Computed values

DFT (LDA) gives monoclinic ZrO2 (P21/c) alloyed with Y and Mo at 6.25% and 3.12% of the metal sites, respectively (zero pressure, one Zr29Y2MoO64 SQS) (remark: not checked against measurements) a calculated energy gap (counting any defect levels) of 1.87 eV.

r2SCAN ΔSCF on r2SCAN+rVV10 geometries gives a surface Ru atom (bonded to 9 Ru, and to Ru of the adsorbate; level with the adsorbate-free surface's top heavy atom; one of 3 alike) beside the adsorbed product of the step Ru(EtCp)2 → Ru(EtCp)* + EtCp* on bare Ru(0001) (coverage 0.99 per nm²) (remark: its lab check passed, but had no case like this; the product may have lower forms) a Ru 3d5/2 BE (vs. EF, one-point calibration to experiment) of 279.82 eV, an EB(Ru 3d5/2) − EB(substrate Ru 3d5/2) of -0.17 eV, an initial-state term of ΔEB(Ru 3d5/2) relative to the substrate line of -0.12 eV and a core-hole screening contribution to the Ru 3d5/2 BE shift relative to the substrate signal of -0.05 eV.

RPBE gives Al/Os(0001) (single adatom, B step, triangular microfacet) (remark: the same calculation in r2SCAN+rVV10 missed its lab check on barriers) a diffusion barrier for hops on the terrace above the step of 0.236 eV, a step-edge diffusion barrier (hopping along the step's foot) of 0.185 eV, an Ea for step descent by hopping (initial state at the upper step edge) of 0.317 eV and an Ehrlich–Schwöbel barrier via hopping (saddle-point energy at the step minus that on the terrace) of 0.231 eV.

PBE0-D3(BJ) on r2SCAN+rVV10 geometries gives the reaction Ta-N + NH3 → Ta-NH2 + H-N of one molecule with one Ta-N bond in amorphous phase of Ta3N5 (for cleavage of one 1.97 Å bond selected for a low transition-state energy, where the attacked Ta has 5 N neighbors and the departing N has 3 Ta neighbors, with angles of 100° and 135° to the bond at that N) (remark: not checked against measurements; a learned potential made the glass; other bonds change too; the search is unsure in glasses with a metal) a pre-reactive complex energy relative to the separated reactants (free molecule and empty glass) of -0.40 eV.

DD-RSH-CAM predicts that bromine incorporated on the fluorine sublattice (BrF) in β-F3Y (4c site, 3 Y and 8 F neighbors at an average distance of 2.63 Å) (remark: a charge may not be stable) has a ZPL (e⁻ capture at q = +1) of 8.76 eV, a lattice relaxation energy for electron capture by the +1 charge state of 1.59 eV, an average vibrational quantum for electron capture by a centre of charge +1 of 49 meV, a lower bound on the HR factor for electron capture at charge +1 of 32.8, a classical activation energy for non-radiative electron capture by a centre of charge +1 of 8.07 eV and a vertical emission energy for radiative electron capture by the +1 state of 7.17 eV.

transition-state theory on rev-vdW-DF2//r2SCAN+rVV10 gives the etch step (*Si)2(*SiH)Si(NH2) + HBr(g) → (*Si)2SiBr(NH2) + *SiH2 (HBr breaking the Si-Si dimer bond) on Si(100)-(2×1) surface with one NH2 and one H per dimer (all NH2 on the same side of the dimer row) (1.18 nm² supercell) (remark: r2SCAN+rVV10 missed its lab check on barriers; a higher saddle may lie on the way; a proton is already shared or passed in the adsorbed state) a common logarithm of the rate coefficient in s⁻¹ for crossing the barrier from the adsorbed state at 25 °C of -6.1, a common logarithm of the rate coefficient in s⁻¹ for crossing the barrier from the adsorbed state at 250 °C of 2.4 and a common logarithm of the rate coefficient in s⁻¹ for crossing the barrier from the adsorbed state at 600 °C of 7.1.

HSE06-D3(BJ)//r2SCAN+rVV10 predicts that the etch step *Al + *OH + HI(g) → *Al-I + H2O(g) (HI turning OH into H2O) on amorphous Al2O3 with an OH coverage of 7.2 nm⁻² (surface unit cell of 1.11 nm²) (remark: not checked against measurements; a better way to the gas may need less; a higher saddle may lie on the way; a lower path may exist; one patch of a glass that a learned potential made; other bonds change too; the saddle covers only a later part of the step; the surface is metastable, as it has a lower form) has an overall barrier including desorption (largest rise from any state to a later one) of 0.55 eV.

rev-vdW-DF2 predicts that H adatom on Si-terminated TaSi2(10-12) at an Si precoverage of 5.9 nm⁻² (1.53 nm² surface supercell) (remark: this method missed its lab check on clean surfaces; the search may have missed a lower arrangement of the layer) has an E_f [reference species: H2(g)] of -0.32 eV and a shift in adsorption energy vs. the clean surface (positive if weaker) of 0.03 eV.